Calculated properties

Within ωB97M-V//ωB97X-D3(BJ), the gas-phase insertion WH2Cp2 + SiF2 → WH(SiHF2)Cp2 (remark: this method missed its lab check on activation energies) is found to have an enthalpy barrier at 298 K with respect to the free reactants on the singlet potential energy surface of 107.5 kJ/mol.

Within CCSD(T)//ωB97X-D3(BJ), the gas-phase ligand exchange CrO2Cl2 + HN(CH3)2 → CrO2(N(CH3)2)Cl + HCl (remark: the same calculation in ωB97M-V missed its lab check on activation energies; its basis overbinds saddles with such heavy atoms, so the barrier is probably too low) is found to have an enthalpy barrier at 298 K with respect to the free reactants on the singlet potential energy surface of 20.8 kJ/mol.

Within r2SCAN-D4//ωB97X-D3(BJ), the gas-phase protolysis ZrCl4 + HBr → ZrBrCl3 + HCl (remark: the same calculation in ωB97M-V missed its lab check on activation energies) is found to have an enthalpy barrier at 298 K with respect to the free reactants on the singlet potential energy surface of 7.6 kJ/mol.

Within PW6B95-D3(BJ)//ωB97X-D3(BJ), the gas-phase ligand exchange Rh(hfac)(CO)2 + Zn(C2H5)2 → Rh(C2H5)(CO)2 + Zn(C2H5)(hfac) (hfac: hexafluoroacetylacetonate) (remark: not checked against measurements) is found to have an enthalpy barrier at 298 K with respect to the free reactants on the singlet potential energy surface of 13.5 kJ/mol.

Within r2SCAN-D4//ωB97X-D3(BJ), the gas-phase addition Rh(Me-amd)(CO)2 + Cl2 = Rh(Me-amd)Cl2(CO)2 (Me-amd: N,N'-dimethylacetamidinate) (remark: the same calculation in ωB97M-V missed its lab check on activation energies; spin-contaminated) is found to have an enthalpy barrier at 298 K with respect to the free reactants on the singlet potential energy surface of 1.8 kJ/mol.

the gas-phase protolysis WH2Cp2 + H2O2 → WH(OOH)Cp2 + H2 was studied in ωB97M-V//ωB97X-D3(BJ) (remark: this method missed its lab check on activation energies), where its enthalpy barrier at 298 K with respect to the free reactants on the singlet potential energy surface equals 201.7 kJ/mol.

the gas-phase protolysis Hf(CH3O)I3 + CH3OH → Hf(CH3O)2I2 + HI was studied in r2SCAN-D4//ωB97X-D3(BJ) (remark: the same calculation in ωB97M-V missed its lab check on activation energies), where its enthalpy barrier at 298 K with respect to the free reactants on the singlet potential energy surface equals -2.7 kJ/mol.